## SrAl2TiO6 [No. 123], with the lattice vectors of SrAl2ZrO6
PBEsol results
avg. NN distance rNN: 1.972 angstrom
avg. NN distance at the Ti site (12 neighbors): 2.485 angstrom

## Cs2SnBr4Cl2 [No. 139]
PBEsol results
compression modulus: 11 GPa